With PET-OMat-S (machine-learned potential), we obtain for Mn substituting for Ti in HfTiC2 (Pmmn) (1 in 8) a substitution energy of 2.90 eV.
With DFT (LDA), we obtain for Zn2Mg2STe3 (Pmm2) a frequency of the highest optical mode at Γ in the computed cell of 349.6 cm-1.